We ran r2SCAN meta-GGA on ordered W₀.₅Mo₀.₅Si₂ (#141) and found that its density of states N(E) averaged over approximately E_F ± 0.4 eV is 0.094 states/eV per atom. When the (010) surface of TaMo (Cmmm) (14.0 Å film) is calculated with DFT-LDA, the density of states N(E) averaged over approximately E_F ± 0.2 eV is 0.790 states/eV per atom. When the Si_N defect in Al₂NP (#166) (on 1 of 7 sublattice sites) is calculated with PET-MAD-S 1.6 (machine-learned potential), the substitution energy is 3.56 eV. When ordered Ga₀.₅Al₀.₅Sb₀.₅As₀.₅ (#24) is calculated with DFT (PBE) (remark: doubtful), the low-frequency dielectric constant is 16.0. When a sheet of AlB₃N₂P₂ (#8) (1 layer thick) is calculated with HSE06@PBE, the IP is 5.94 eV. When a (112̄0) slab of N₂SiW (#156) (8.7 Å thick) is calculated with DFT (PBE), the density of states N(E) averaged over approximately E_F ± 0.2 eV is 0.106 states/eV per atom. We ran HSE06 hybrid DFT on ordered MgScAl₀.₅Ga₀.₅O₄ (#6) and found that its calculated electronic band gap is 5.45 eV. We ran r2SCAN meta-GGA on a (010) slab of Ge₅SiW₃ (#42) (7.1 Å thick) and found that its density of states N(E) averaged over approximately E_F ± 0.2 eV is 0.589 states/eV per atom. We ran DFT (PBEsol) on a (101̄0) slab of CHfN₂Zr₂ (#164) (5.6 Å thick) and found that its E_vac − E_F is 3.58 eV. When a (101) slab of cooperite (platinum monosulfide) (9.0 Å thick) is calculated with HSE06 hybrid DFT, the calculated electronic band gap is 1.25 eV. Measurements on bulk PtS (P42/mmc) find an optical gap of 0.8 eV (300 K, direct). When HfNiSi₄Ti₂ (#6) is calculated with PET-OMat-S (machine-learned potential), the incompressibility is 115 GPa. We ran GLLB-SC on a sheet of ordered InOCl₀.₅Br₀.₅ (#25) (1 layer thick) and found that its calculated electronic band gap is 4.12 eV. When BaBiSr (#139) is calculated with DFT (PBEsol), the V/N is 39.9 Å^3/atom. We ran PET-MAD-S 1.6 (machine-learned potential) on the Va_V (q = 0) defect in A15 trivanadium silicide (32-atom host supercell, Si-rich regime) and found that its E_form is 1.82 eV. We ran PET-OMat-S (machine-learned potential) on the Nbᵢ (q = 0) defect in LaNb₂O₈Y (#5) (24-atom supercell, referenced to the pure elements) and found that its E_form is 2.53 eV. When ordered CdS₀.₄Se₀.₂Te₀.₄ (#8) is calculated with r2SCAN meta-GGA, the lattice parameter along the a axis is 7.592 Å, the b lattice parameter is 4.383 Å and the lattice constant c is 18.13 Å. We ran MS2 on WSSe (Cm) (remark: doubtful: it includes the strain energy of another functional's geometry) and found that its enthalpy of formation is -0.69 eV/atom. When a (112̄0) slab of ordered Cd₀.₅Zn₀.₅S (#160) (7.9 Å thick) is calculated with DFT (PBEsol), the surface formation energy is 0.37 J m⁻². We ran MACE-MPA-0 (machine-learned potential) on a (110) slab of Se₄SnTi (#74) (7.8 Å thick) and found that its surface formation energy is 0.21 J m⁻². We ran r2SCAN meta-GGA on a (0001) film of Ru (about 8 Å thick) and found that its density of states N(E) averaged over approximately E_F ± 0.2 eV is 1.163 states/eV per atom. When the Pt_Sn (q = 0) defect (site 2 of 2) in AuPtSn₈ (#5) (supercell of 30 atoms) is calculated with r2SCAN meta-GGA, the density of states N(E) averaged over approximately E_F ± 0.4 eV is 0.396 states/eV per atom. We ran MACE-MPA-0+D3(BJ) (machine-learned potential) on Na3S2O (P3) and found that its maximum phonon frequency at Γ (simulation cell) is 654.2 cm⁻¹ and its energy of mixing ΔE_mix (reference states: NaO and NaS, both in space group P6̄2m) is -50.07 meV atom⁻¹. When a sheet of ordered Hf₀.₅Ti₀.₅NCl (#25) (2-layer) is calculated with PBE+D3(BJ) (remark: doubtful), the electron affinity χ is 5.02 eV. We ran DFT (PBEsol) on the Sn_Ge (q = 0) defect (site 2 of 4) in ordered Sn₀.₂Ge₀.₈Te (#8) (supercell of 30 atoms) and found that its average outward breathing displacement of the defect's nearest neighbours is 0.095 Å and its largest displacement magnitude among host-lattice atoms is 0.118 Å. We ran AM05 on Ag₁₂SbSn₃ (#25) and found that its density of states N(E) averaged over approximately E_F ± 0.4 eV is 0.259 states/eV per atom. When the Ru_Ti (q = 0) defect in Al₂NbRu₄Ti (#166) (32-atom supercell, referenced to the pure elements) is calculated with DFT (PBE) (remark: doubtful: it includes the strain energy of another functional's geometry), the E_form is 2.51 eV. When the v_F (q = 0) defect in ordered Ba₀.₂₅Sr₀.₇₅F₂ (#221) (24-atom supercell, referenced to the pure elements) is calculated with DFT (PBE), the E_form is 6.43 eV. We ran PW91 on the (110) surface of rutile TiO2 (P42/mnm) (12.9 Å film) (remark: doubtful: it includes the strain energy of another functional's geometry) and found that its surface formation energy is 0.42 J m⁻². Experiment gives TiO2 (rutile, P42/mnm) a mean surface energy of 2.2 J/m² (surface enthalpy). When the (11-20) surface of Ga2NAs (P3m1) (3.6 Å film) is calculated with r2SCAN meta-GGA, the mean nearest-neighbour (NN) spacing is 1.981 Å, the film thickness measured between the outermost atomic centers is 2.880 Å and the minimum nearest-neighbour distance is 1.844 Å. When a sheet of Cr₂MoS₆ (#12) (1 layer thick) is calculated with PBE+D3(BJ), the E_vac − E_F is 5.48 eV. We ran DFT (PBEsol) on Hf₄SnZn (#12) and found that its density of states N(E) averaged over approximately E_F ± 0.2 eV is 0.461 states/eV per atom. When the Fe_Ru defect (8-fold site) in Hf₃Ru₂ (#147) (on 1 of 12 sublattice sites) is calculated with DFT (PBE), the lattice parameter along the a axis is 6.961 Å, the lattice constant c is 4.686 Å, the ⟨d_NN⟩ (dopant site, 2-fold coordination) is 2.218 Å and the change in average atomic volume is -1.115 %.